1. Si(100)-(2×1):H,OH (one of each per dimer, OH at the same end of every dimer in a row), band of the bend of OH bonded to Si (mixed with the Si-O stretch of OH bonded to Si; motion of the slab's own bonds; one mode per cell) at the reacting site after the step O-H* + HfCl4 → O-HfCl3* + HCl, in-plane cell area of 1.2 nm²: DFT (PBEsol) (remark: the product may have lower forms) vibrational frequency in the harmonic approximation 862 cm-1
2. bare Mo(110), band of the antisymmetric C-H stretch of CH3 bonded to Mo and Si (2 modes per cell) at the reacting site before the step Cl* + SiMe3* → SiMe3Cl (earlier: SiMe3Cl dissociates at its bond to Cl), 1.1 nm² cell: DFT (PBEsol) (remark: such values missed their lab check in r2SCAN+rVV10) intensity-weighted band centre (harmonic) 3041 cm-1